{"formula": "copper niobate (CuNb2O6)", "sg": "I222", "xc": "r²SCAN", "calculated bandgap [eV]": 1.25, "observed": "CuNb2O6 (phase not stated): band gap 1.9 eV"}
{"formula": "(111)-oriented Ba4Ge2LiN5O surface", "sg": "P-1", "xc": "r²SCAN", "ionization energy [eV]": 2.22}